First-principles data

Within RPBE//rev-vdW-DF2, SiH₂Cl₂* → SiH₂Cl* + Cl* on Ni/Si-terminated NiSi(111) with 1.9 EtCp/nm² preadsorbed (cell cross-section 1.54 nm^2) (remark: only an estimate, as no saddle converged) is found to have an Ea,rev (from separately adsorbed products) of 1.60 eV.
the reaction of adsorbed NH₃ with adsorbed F to give adsorbed NH₂ and adsorbed HF on Ru(0001) pre-covered with 11.8 F atoms per nm² (cell cross-section 1.02 nm^2) was studied in r2SCAN+rVV10//rev-vdW-DF2 (remark: the same calculation in rev-vdW-DF2 missed its lab check on clean surfaces' barriers; an adsorbed state may be short-lived), where its Ea,rev (from separately adsorbed products) equals 1.25 eV.
H loss from adsorbed SiH₄ to give SiH₃* and H* on Mo(110) after preadsorption of 2.3 C5H5 per nm² (cell cross-section 1.75 nm^2) was studied in RPBE//rev-vdW-DF2, where its Ea,rev (from separately adsorbed products) equals 0.47 eV and its transition-state energy referenced to the vapor-phase reactant equals -1.50 eV.